Calculated properties

1. GaAlNAs (space group R3m), (0001) plane strained biaxially by +0.75%: r²SCAN strain perpendicular to the (0001) plane -0.353 %
2. In2AsSb (space group P-4m2): GGA-PBEsol E_f -0.12 eV atom⁻¹
3. titanium palladium silicide (TiPdSi4) (space group Amm2): r²SCAN (remark: doubtful: it includes the strain energy of another functional's geometry) E_f -0.10 eV atom⁻¹
4. Al5P3As2 (space group R3m): PBEsol+D3(BJ) E_f -0.45 eV atom⁻¹
5. Ag2CuAl (space group I-4m2): GGA-PBE density of states within about 0.2 eV of the Fermi energy 0.312 states/eV per atom, average Fermi velocity 10.06 10⁵ m/s
6. RhCo intermetallic (space group R-3m), (11-20) plane strained biaxially by +1.2%: MACE-MPA-0 (machine-learned potential) volume per atom 13.2 A^3/atom
7. hafnium ruthenium nitride (HfRuN2) (space group P4/mmm): GGA-PBE density of states within about 0.2 eV of the Fermi energy 0.676 states/eV per atom, average Fermi velocity 3.259 10⁵ m/s, electron spin polarization in an energy window around E_F -31.45 %, largest local spin magnetic moment μ_spin 0.379 Bohr magnetons
8. orthorhombic PtSi (space group Pnma), -1.2% biaxial strain in the (001) plane: GGA-PBE strain energy per atom 3.858 meV per atom, mean in-plane stress σ_∥ (positive = tensile) -3.327 GPa
9. Ga2AlPAs2 (space group P3m1), +2.4% strain applied along the [0001] axis: PBE0@PBE computed energy gap 2.08 eV
10. BaPbTi2O6 (space group Amm2), on the lattice of BaPbSn2O6: HSE computed energy gap 3.87 eV
11. MoRe intermetallic (space group Cmm2): GGA-PBE volume per atom 15.4 A^3/atom
12. LiNO3 (space group R-3c), -0.5% strain applied along the [11-20] axis: GGA-PBEsol strain energy per atom 0.136 meV per atom, σ (uniaxial, tension positive) -0.472 GPa
13. lutetium indium gallium oxide (LuIn2GaO6) (space group R3): r²SCAN volume per atom 12.1 A^3/atom
14. Zn2SnSiO6 (space group R3), (0001) plane strained biaxially by +1.2%: PW91 orientationally averaged effective hole mass (harmonic average) 2.566 mₑ
15. AgCrP2Se6, sheet: GGA-PBEsol E_vac − E_VBM 5.37 eV
16. β-tin Si (space group I41/amd): r²SCAN (remark: doubtful: it includes the strain energy of another functional's geometry) total-energy difference E − E_Pm-3m -24.63 meV per atom